Q: What does r²SCAN+rVV10 give for amorphous Si4N5H (density 2.869 g/cm³) (remark: a learned potential made the glass; this method failed its lab check; its conductivities tend to be low)?
A: The Allen-Feldman thermal conductivity at 600 K is 1.72 W/m·K.